First-principles data

HCOOH* decomposition into HCO* and OH* on the Ru(101̄5) surface carrying 1.2 chd per nm² (1.69 nm² cell, chd: 1,3-cyclohexadiene) was studied in optB88-vdW//rev-vdW-DF2 (remark: the same calculation in rev-vdW-DF2 missed its lab check on clean surfaces' barriers; any barrier to entering the layer is left out), where its energy of the transition state relative to the gas-phase reactant equals -0.75 eV.

the splitting of surface-bound HCOOH into surface-bound COOH and H on the rhodium (111) surface already carrying 1.3 cyclopentadienyl ligands per square nanometer (surface cell area 1.57 nm²) was studied in r2SCAN+rVV10//rev-vdW-DF2 (remark: the same calculation in rev-vdW-DF2 missed its lab check on clean surfaces' barriers; any barrier to entering the layer is left out; the slab's lower magnetic state isn't used), where its energy of the transition state relative to the gas-phase reactant equals -0.62 eV.

Within rev-vdW-DF2, the reaction HCOOH* → HCOO* + H* on Ir(111) precovered with 3.9 CO per nm² (1.03 nm² cell) (remark: this method missed its lab check on clean surfaces' barriers; any barrier to entering the layer is left out) is found to have an energy of the transition state relative to the gas-phase reactant of -0.20 eV.